DFT results

We ran r2SCAN+rVV10//rev-vdW-DF2 on the reaction Ir(C2H4)2(Cp)* → Ir(C2H4)(Cp)* + C2H4* on Ir(111) precovered with 7.4 O per nm² (1.61 nm² cell) (remark: the same calculation in rev-vdW-DF2 missed its lab check on clean surfaces' barriers; the barrier may be far too high, as the path may not begin at the reactant's lowest pose; DFT didn't follow the whole path) and found that its activation energy (E_a) relative to the adsorbed reactant state is 1.38 eV. When the reaction Ni(dmap)2* → Ni(CH3N(CH3)CH2C(CH3)O)(dmap)* + H* on Al/Ni-terminated NiAl(110) precovered with 1.8 dmap per nm² (1.64 nm² cell, dmap: 1-dimethylamino-2-propoxide) is calculated with optB88-vdW//rev-vdW-DF2 (remark: the same calculation in rev-vdW-DF2 missed its lab check on clean surfaces' barriers; the barrier may be too high, as the path starts above the reactants' lowest state; the layer rearranges into a higher form than its reference, and a lower one may exist; the search may have missed a lower arrangement of the layer), the activation energy (E_a) relative to the adsorbed reactant state is 1.57 eV and the E_TS relative to the gas-phase reactant is 0.51 eV. When SiCH₂CHCH₂* → CH₂CHCH₂* + Si* on the Co/Si-terminated CoSi₂(110) surface is calculated with r2SCAN+rVV10//rev-vdW-DF2 (remark: the same calculation in rev-vdW-DF2 missed its lab check), the activation energy (E_a) relative to the adsorbed reactant state is 1.05 eV. We ran optB88-vdW//rev-vdW-DF2 on the reaction CH3CH2I* → CH3CHI* + H* on Rh(111) precovered with 9.9 CO per nm² (1.01 nm² cell) (remark: the same calculation in rev-vdW-DF2 missed its lab check on clean surfaces' barriers) and found that its activation energy (E_a) relative to the adsorbed reactant state is 1.39 eV and its E_TS relative to the gas-phase reactant is 0.46 eV. When the elementary step *CH₂CHCH₂ → *CH₂CHCH + *H on the Ni/Si-terminated (010) facet of NiSi in the cell setting with b < a < c is calculated with RPBE//rev-vdW-DF2, the activation energy (E_a) relative to the adsorbed reactant state is 0.80 eV. We ran r2SCAN+rVV10//rev-vdW-DF2 on the dissociation of adsorbed CH₃OH into adsorbed CH₂OH and H on I-precovered Mo(321) (6.3 I atoms per nm²) (A = 1.11 nm²) (remark: the same calculation in rev-vdW-DF2 missed its lab check on clean surfaces' barriers; the layer rearranges into a higher form than its reference, and a lower one may exist) and found that its activation energy (E_a) relative to the adsorbed reactant state is 1.09 eV, its activation energy of the reverse reaction from the separately adsorbed products is 1.20 eV, its E_TS relative to the gas-phase reactant is 0.23 eV and its difference in gas-referenced transition-state energy between the covered and clean surfaces (covered − clean) is 0.74 eV. When the dissociation of adsorbed HCOOH into adsorbed HCOO and H on PF₃-precovered Ru(0001) (2.9 PF₃ per nm²) (A = 1.02 nm²) is calculated with r2SCAN+rVV10//rev-vdW-DF2 (remark: the same calculation in rev-vdW-DF2 missed its lab check on clean surfaces' barriers), the activation energy (E_a) relative to the adsorbed reactant state is 0.36 eV, the activation energy of the reverse reaction from the separately adsorbed products is 1.48 eV and the difference in gas-referenced transition-state energy between the covered and clean surfaces (covered − clean) is -0.08 eV. We ran r2SCAN+rVV10//rev-vdW-DF2 on the reaction CH3C(O)O* → CH2C(O)O* + H* on Pt(111) (remark: the same calculation in rev-vdW-DF2 missed its lab check) and found that its activation energy (E_a) relative to the adsorbed reactant state is 1.34 eV. When dissociation of adsorbed CH₂NH₂ into adsorbed CH₂ and NH₂ on the (101) surface of θ-CuAl₂, Al/Cu-terminated is calculated with r2SCAN+rVV10//rev-vdW-DF2 (remark: the same calculation in rev-vdW-DF2 missed its lab check), the activation energy (E_a) relative to the adsorbed reactant state is 1.34 eV. We ran RPBE//rev-vdW-DF2 on Al(C₂H₅)(acac)* decomposition to Al(C₂H₅)* and acac* over Al/Ru-terminated RuAl(110) (acac: acetylacetonate) (remark: DFT didn't follow the whole path) and found that its activation energy (E_a) relative to the adsorbed reactant state is 0.79 eV. We ran r2SCAN+rVV10//rev-vdW-DF2 on the reaction Hf(NH3)F3* → HfF3* + NH3* on Hf/N-terminated HfN(100) (remark: the same calculation in rev-vdW-DF2 missed its lab check) and found that its activation energy (E_a) relative to the adsorbed reactant state is 0.67 eV. We ran RPBE//rev-vdW-DF2 on the reaction SiH3Cl* → SiH2Cl* + H* on Si-terminated TaSi2(10-12) precovered with 15.7 F per nm² (1.53 nm² cell) (remark: the surface itself rearranges; the layer rearranges into a lower form than its reference; an adsorbed state may be short-lived; it may split as it lands; the layer has a lower arrangement that the search missed; counts from the reactant's rearranged layer; the top may be too high, as its layer is in a higher form than the reactant's; the search may have missed a lower arrangement of the layer; may include a further rebuilding of the surface; the saddle is mainly another motion than the bond's breaking; the reactant is unbound in this method, so this means little) and found that its activation energy (E_a) relative to the adsorbed reactant state is 1.40 eV. When cyclo[CCCCHCHCH]* + * → cyclo[CCCCCHCH]* + H* on Ti₅Si₃(0001) (Si/Ti-terminated) is calculated with RPBE//rev-vdW-DF2 (remark: the program warned about an electronic state), the activation energy (E_a) relative to the adsorbed reactant state is 2.42 eV. When Cl transfer to the surface (SiCl₄* → SiCl₃* + Cl*) on the Si-terminated (112) slab of tetragonal MoSi₂ with a preadsorbed F layer of 14.5 atoms nm⁻² (A = 1.24 nm²) is calculated with optB88-vdW//rev-vdW-DF2 (remark: the same calculation in rev-vdW-DF2 missed its lab check on clean surfaces' barriers; the surface itself rearranges; the layer has a lower arrangement that the search missed; the saddle has no imaginary mode on a rigid slab; may include a further rebuilding of the surface; the saddle is mainly another motion than the bond's breaking), the activation energy (E_a) relative to the adsorbed reactant state is 3.01 eV. When the reaction RuCl2(CO)3* → RuCl2(CO)2* + CO* on Ru/Si-terminated CsCl-type RuSi(110) precovered with 3.1 N(CH3)2 per nm² (A = 0.97 nm²) is calculated with RPBE//rev-vdW-DF2 (remark: the surface itself rearranges; the layer rearranges into a higher form than its reference, and a lower one may exist; further bonds break past the saddle), the activation energy (E_a) relative to the adsorbed reactant state is 0.43 eV, the E_TS relative to the gas-phase reactant is 0.23 eV and the difference in gas-referenced transition-state energy between the covered and clean surfaces (covered − clean) is 1.06 eV. We ran optB88-vdW//rev-vdW-DF2 on the reaction SiH3CH3* → SiH2CH3* + H* on Si-terminated PtSi(011) (axes b < a < c) precovered with 7.6 F per nm² (1.58 nm² cell) (remark: the same calculation in rev-vdW-DF2 missed its lab check on clean surfaces' barriers; the surface itself rearranges; the layer rearranges into a lower form than its reference; it may split as it lands; the layer has a lower arrangement that the search missed; the saddle has no imaginary mode on a rigid slab; counts from the reactant's rearranged layer; the top may be too high, as its layer is in a higher form than the reactant's; may include a further rebuilding of the surface) and found that its activation energy (E_a) relative to the adsorbed reactant state is 0.74 eV. When the reaction HfBr4* → HfBr3* + Br* on Si-terminated HfSi(210) (axes b < c < a) is calculated with RPBE//rev-vdW-DF2, the activation energy (E_a) relative to the adsorbed reactant state is 0.53 eV and the E_TS relative to the gas-phase reactant is -0.59 eV. When the dissociation of Mo(NH₂)(PF₃)₂* into Mo(NH₂)(PF₃)* and PF₃* on Mo/N-terminated β-Mo₂N(001) is calculated with RPBE//rev-vdW-DF2 (remark: an earlier saddle may be higher; only an estimate, as no saddle converged; the top lies below the separated reactants or products), the activation energy (E_a) relative to the adsorbed reactant state is -0.02 eV. We ran r2SCAN+rVV10//rev-vdW-DF2 on the reaction SiH₃CH₃* → SiH₂CH₃* + H* on Ni-terminated δ-Ni₂Si(100) (axes b < a < c) precovered with 5.7 Cl per nm² (A = 1.05 nm²) (remark: the same calculation in rev-vdW-DF2 missed its lab check on clean surfaces' barriers; the saddle is mainly another motion than the bond's breaking) and found that its activation energy (E_a) relative to the adsorbed reactant state is 0.34 eV, its E_TS relative to the gas-phase reactant is -1.45 eV and its difference in gas-referenced transition-state energy between the covered and clean surfaces (covered − clean) is 0.43 eV. When dissociation of adsorbed Si₃H₈ into adsorbed SiH₃SiH₂ and SiH₃ on the Si-terminated (111) surface of C54 TiSi₂ carrying 15.4 F atoms per nm² (A = 1.36 nm²) is calculated with optB88-vdW//rev-vdW-DF2 (remark: the same calculation in rev-vdW-DF2 missed its lab check on clean surfaces' barriers; the surface itself rearranges; the layer rearranges into a lower form than its reference; an adsorbed state may be short-lived; it may split as it lands; the layer has a lower arrangement that the search missed; counts from the reactant's rearranged layer; the top may be too high, as its layer is in a higher form than the reactant's; may include a further rebuilding of the surface; only an estimate, as no saddle converged), the activation energy (E_a) relative to the adsorbed reactant state is 2.98 eV. We ran optB88-vdW//rev-vdW-DF2 on the reaction cyclo[C(CH2)CCHCHCH]* → cyclo[CCCHCHCH]* + CH2* on Si-terminated ZrSi2(021) (axes c < a < b) (remark: the same calculation in rev-vdW-DF2 missed its lab check; the barrier may be far too high, as the path may not begin at the reactant's lowest pose) and found that its activation energy (E_a) relative to the adsorbed reactant state is 1.43 eV. When loss of one Cl from surface-bound AlCpCl2, with AlCpCl and Cl both left adsorbed, on Al/Co-terminated CoAl(110) is calculated with RPBE//rev-vdW-DF2 (remark: an adsorbate's ring lies on the surface, and has nearly left its metal), the activation energy (E_a) relative to the adsorbed reactant state is 0.11 eV. When the Si₃H₈* → SiH₃SiH₂* + SiH₃* step on Si-terminated tetragonal-phase WSi₂(112) at a pre-coverage of 14.5 Si nm⁻² (A = 1.24 nm²) is calculated with RPBE//rev-vdW-DF2 (remark: the surface itself rearranges; the layer rearranges into a lower form than its reference; an adsorbed state may be short-lived; the search may have missed a lower arrangement of the layer; the reactant is unbound in this method, so this means little), the activation energy (E_a) relative to the adsorbed reactant state is 1.28 eV.